DFT results

clean Si(001)-2×1 with rebonded SB steps, reaction SiCl2(g) → SiCl2* (addition to dangling bonds; the Si atom bridges the two sites) at the two atoms of the upper terrace's last dimer (bare Si and bare Si), 4.73 nm² cell
functional: r2SCAN+rVV10
remark: the steps were kept buckled, though a level form with spins is lower in some methods
zero-point correction to the reaction energy (from the separated reactants to the product): 0.07 eV

unpassivated β-Si3N4 (0001) surface, etch step SOCl2(g) → Cl (on 1 Si) + SOCl (on 1 N and 1 Si) (SOCl2 breaking its S-Cl bond), A_cell = 1.50 nm²
functional: r2SCAN+rVV10
remark: the surface is metastable, as it has a lower form
zero-point correction to the reaction energy (from the separated reactants to the product): 0.07 eV

otherwise H-covered Si(001)-2×1, reaction BH2* + H* → BH* + H2(g) (elimination from an adsorbed fragment; the group's H leaves with the other site's H) at neighbouring atoms of two dimers in one row (Ge-BH2 and Ge-H), 2.36 nm² cell
functional: r2SCAN+rVV10
remark: other bonds change too; the path's product lies well above the lowest; the surface rearranged as it relaxed
zero-point correction to the reaction energy (to the separated products): -0.19 eV

clean ZrN(100), etch step SF6(g) → 2 F (each on 1 Zr) + SF4 (on 1 Zr), where the SF4 is held only through its F, with no bond from its S to the surface (SF6 breaking its S-F bond), 1.36 nm² slab cell
functional: r2SCAN+rVV10
remark: its electronic state is in doubt
zero-point correction to the reaction energy (from the separated reactants to the product): -0.13 eV